First-principles data

r2SCAN+SOC run on Mg3Y2Cu [P63/mmc], (10-10) surface, 5.1 Å film finished: E_vac − EF = 3.28 eV
PBEsol run on Pt2PdSn6 [P-3m1] finished: incompressibility = 103 GPa
PET-OMat-S (machine-learned potential) run on Sc₈Hf₂Zr [P1̄, no. 2] finished: incompressibility = 59 GPa
PBEsol run on Sn₂HgS₃ [I4/mmm, no. 139], (100) slab, 5.9 Å film finished: E_vac − EF = 4.55 eV
r2SCAN run on Cs2TeCl4I2 [I4/mmm], neutral Te vacancy, 36-atom cell finished: calculated energy separation between the highest filled and lowest empty states = 0.859 eV
PBEsol run on TaRuRhGa [I4̄m2, no. 119] finished: Debye temperature from elastic constants = 380.9 K
MACE-MPA-0 (machine-learned potential) run on Ta3In [Pm-3n], Mg substituting for In, 1 in 8 finished: substitution energy = 0.45 eV
HISS+SOC run on In₃BAs₂Sb₂ [Cm, no. 8] finished: calculated band gap = 0.44 eV
r2SCAN run on CsK2I2Br [Cmmm] finished: VRH shear modulus G = 5.38 GPa, Young's modulus (Voigt–Reuss–Hill average) = 13.95 GPa, ΔH_mix relative to CsK₂Br₃ (I4/mmm) and CsK₂I₃ (I4/mmm) = 20.63 meV per atom, Poisson's ratio (Hill) = 0.296, longitudinal sound speed in the polycrystalline material = 2.429 km/s, polycrystalline transverse sound velocity = 1.307 km/s
HSE06 run on Mg3PdIn, (001) film, about 9 Å thick (on the ordered crystal's own axes), with Tl for the outermost In finished: calculated band gap = 0.00 eV
HSE06+D3(BJ) run on Ti2Sn3Se10 [P-1], Al substituting for Sn (site 2 of 2), 1 in 6 finished: electronic density of states near the Fermi level (within about 0.4 eV) = 0.252 states/eV per atom
PBEsol run on Cd2HgS2Se [Cmc21] finished: ΔEf = -0.46 eV atom⁻¹